First-principles data

crystal & space group & system & functional & remark & result & expt. \\
\hline
AlBP$_{2}$ & - & isolated sheet & revPBE+D3(BJ) & - & valence band maximum below the vacuum level 5.19 eV & - \\
hexagonal gallium nitride & - & point defect N$_\text{i}$[0], periodic cell with 36 atoms & PBEsol & - & maximum displacement of a host atom from its unrelaxed position 0.761 angstrom & - \\
Ni2PAsS2 & P21 & - & revTPSS & - & electronic DOS in a window of about ±0.4 eV centered on the Fermi energy 0.508 states/eV per atom & - \\
sinoite (disilicon dinitride oxide) & - & (010) surface, 11.1 Å thick & SCAN & doubtful: it includes the strain energy of another functional's geometry & specific surface energy 2.27 J m-2 & - \\
NaAlSi (sodium aluminum silicide) & P4/nmm & - & PBEsol & - & electronic DOS in a window of about ±0.4 eV centered on the Fermi energy 0.152 states/eV per atom & - \\
MgZn$_{2}$S$_{3}$ (magnesium zinc sulfide) & P3m1 & point defect V$_\text{Zn}$[0] (site 2 of 2), periodic cell with 24 atoms & r²SCAN+D3(BJ) & doubtful & total spin moment m$_{s}$ of the cell 1.929 μB & - \\
bismuth selenoiodide (010) surface & Pnma & 8.4 Å thick & HSE06 & - & calculated band-gap energy 2.43 eV & bulk BiSeI (Pnma): optical gap = 1.32 eV (light polarised E perpendicular to c) \\
NiAs-type CrTe & P63/mmc & - & PBEsol & - & total magnetic moment per atom 1.70 μ_B/atom & saturation moment per atom = 1.2 μB \\
zircon-type hafnium silicate (110) surface & - & 7.0 Å thick & HSE06@PBE & - & calculated band-gap energy 5.99 eV & bulk HfSiO4 (amorphous): band gap = 6.0 eV \\
BaSrO$_{2}$ (barium strontium oxide) & P4/mmm & - & r2SCAN & - & hole effective mass (harmonic mean over directions) 0.910 mₑ & - \\
wurtzite zinc selenide (11$\bar{2}$0) surface & P6$_{3}$mc & 11.9 Å thick & PBEsol & - & electron affinity 3.86 eV & ZnSe (F-43m): electron affinity = 4.09 eV (300 K) \\
L12 ZrIr$_{3}$ (111) surface & Pm$\bar{3}$m & 9.2 Å thick & PBE & - & mean NN distance 2.748 angstrom; slab thickness between the outermost nuclei 6.859 angstrom; shortest interatomic contact 2.729 angstrom & - \\